formula & space group & case & functional & εzz (z normal to the (0001) plane) [%] \\
\hline
CdZnTe2 & P3m1 & -1% biaxial strain in the (0001) plane & PBE & 0.609 \\
CdI2-type iron(II) iodide & - & ε_biax = +1% in the (0001) plane & rev-vdW-DF2 & -0.616 \\
W4SeTe7 & P3m1, trigonal & ε_biax = +1% in the (0001) plane & rev-vdW-DF2 & -0.485 \\
Nb2Zr3HfN6 & P3m1, trigonal & ε_biax = +0.5% in the (0001) plane & PBEsol & -0.457 \\
hcp copper & - & ε_biax = -0.8% in the (0001) plane & PBEsol & 0.569 \\
Mo8ZrHf3 & R3m, rhombohedral & ε_biax = -1.6% in the (0001) plane & PBEsol & 1.693 \\
GaB4N3P2 & R3m, rhombohedral & ε_biax = +3% in the (0001) plane & PBEsol & -0.777 \\
Mg2SiGeO6 & R3, rhombohedral & ε_biax = +0.5% in the (0001) plane & LDA & -0.275 \\